At the PBEsol level, CuInSe$_2$ (P3m1, no. 156) ((0001) in-plane biaxial strain of +2%, no out-of-plane cell relaxation) shows a strain energy of 7.576 meV atom⁻¹ and an average in-plane stress (tensile positive) of 2.514 GPa.

At the PBEsol level, Lu$_4$O$_{12}$Ti$_3$ (R$\bar{3}$, no. 148) (under biaxial strain of -3% in the (0001) plane) shows a strain energy of 26.44 meV atom⁻¹ and an average in-plane stress (tensile positive) of -12.78 GPa.

According to Stillinger-Weber (force field), HgZn4S5 (R3m) (+2.4% shear strain between [0001] and [11-20]) has a strain energy of 0.805 meV atom⁻¹ and a tangential stress of 0.528 GPa.

At the PBEsol level, CdTe (under biaxial strain of +1.5% in the (001) plane) (remark: doubtful: the run may have ended in a false, metastable or unconverged electronic or spin state) shows a strain energy of 3.292 meV atom⁻¹.

According to PBEsol, MgNa$_2$Sn (P6$_3$/mmc, no. 194) ((0001) in-plane biaxial strain of +3%, no out-of-plane cell relaxation) has a strain energy of 10.81 meV atom⁻¹ and an average in-plane stress (tensile positive) of 2.106 GPa.

According to r²SCAN, Nb$_2$O$_5$ (Pbam, no. 55) (+1% strain applied along the [010] axis) has a strain energy of 0.060 meV atom⁻¹ and a σ (uniaxial, tension positive) of 0.156 GPa.

At the PET-OMat-S (machine-learned potential) level, O$_4$SiTi (Cmmm, no. 65) (under biaxial strain of -1% in the (001) plane) shows a strain energy of 2.548 meV atom⁻¹ and an average in-plane stress (tensile positive) of -4.376 GPa.

At the PET-OMat-S (machine-learned potential) level, Al$_2$As$_5$Ga$_4$P (Cm, no. 8) (under biaxial strain of +3% in the (100) plane) shows a strain energy of 18.09 meV atom⁻¹ and an average in-plane stress (tensile positive) of 3.972 GPa.